Computed values

Calculations on Ca4MgSn5F30 (P-1) with HSE06 hybrid DFT yield a theoretical E$_{g}$ of 7.67 eV.